Simulation summary

Task: estimate the optPBE-vdW result for the (100) orthorhombic Hg5Se3Te2 surface [Imm2] (8.9 Å film) (remark: doubtful: it includes the strain energy of another functional's geometry).
Answer: surface energy γ 0.21 J/m2

Q: What does optPBE-vdW give for rhombohedral Ti4WAl2C3 [R3m]?
A: The electronic density of states near the Fermi level (within about 0.4 eV) is 0.359 states/eV per atom.

Task: estimate the PBEsol+D3 result for Hg substituting for Al (site 4 of 6) in GaAl6P6Sb [Cm] (1 in 18) (remark: doubtful: it includes the strain energy of another functional's geometry).
Answer: substitution energy E_sub 0.68 eV

Q: What does HSE06 give for the (10-10) surface of Cd6SSe5 [P31m] (6.4 Å film)?
A: The avg. NN distance r_NN is 2.582 Å, the film thickness t from the outermost nuclear positions is 4.599 Å and the shortest interatomic distance d_min is 2.555 Å.

Task: estimate the HSE06 result for triclinic LiNaPb2Br5Cl [P1].
Answer: energy relative to the composition-weighted average of LiNaPb2Cl6 and LiNaPb2Br6 in their R3 forms 0.632 meV atom⁻¹

Q: What does r2SCAN+D3(BJ) give for a sheet of Nb2Sn3S7Se3 [Cm] (1 layer)?
A: The cleaving energy is 0.31 J/m2.

Task: estimate the r2SCAN result for the (101) tetragonal Ru2IrCuAl2 surface [P4/mmm] (8.4 Å film).
Answer: work function Φ 4.29 eV

Q: What does B3LYP give for Sc on the Gd site (ScGd) in A-type Gd2O3 (1 in 12)?
A: The theoretical widest band gap in the vicinity of the Fermi level is 5.645 eV, the theoretical highest occupied to lowest unoccupied eigenvalue gap is 5.645 eV, the cell spin magnetic moment is 77 μ_B and the highest spin magnetic moment among all atomic sites is 6.839 μ_B.
When undoped Gd2O3 (Ia-3) is measured, the band gap is 5.3 eV (approximate).

Q: What does HSE06 give for the (101) tetragonal Mg2Y3Sc surface [P4/mmm] (10.4 Å film)?
A: The theoretical band gap is 0.00 eV.

Q: What does PBEsol give for a neutral vacancy on the Rb sublattice (VRb) (10-fold site) in tetragonal Rb3NiF7 [P4/mbm] (44-atom cell)?
A: The theoretical widest band gap in the vicinity of the Fermi level is 1.740 eV and the theoretical highest occupied to lowest unoccupied eigenvalue gap is 0.000 eV.

Q: What does PET-OMat-S (machine-learned potential) give for monoclinic Cd4HgS3Te2 [Cm] (remark: without LO-TO splitting)?
A: The highest Γ-point phonon frequency is 260 1/cm.

Task: estimate the vdW-DF3-opt1 result for CV2 [P-3m1].
Answer: electronic density of states near the Fermi level (within about 0.4 eV) 0.623 states/eV per atom

Q: What does r2SCAN give for the (10-10) hexagonal LaPtPdIn surface [P6_3mc] (8.0 Å film)?
A: The work function Φ is 3.43 eV.

Task: estimate the rev-vdW-DF2 result for neutral Rh on the Ga site (RhGa) in cubic LiRh4GaO8 [F-43m] (56-atom cell, from the pure elements) (remark: doubtful: it includes the strain energy of another functional's geometry).
Answer: defect formation energy 4.10 eV

Q: What does PBEsol give for a slab cut parallel to the (110) plane of Cs2Rh2NiS4 (about 8 Å thick (on the ordered crystal's own axes), with Se for the outermost S)?
A: The work function Φ is 3.83 eV.

Task: estimate the rev-vdW-DF2 result for a sheet of 1T-TiSSe [P3m1] (1 layer) (remark: doubtful: the k-mesh, or the interpolation on it, may be too coarse).
Answer: electronic density of states near the Fermi level (within about 0.2 eV) 0.316 states/eV per atom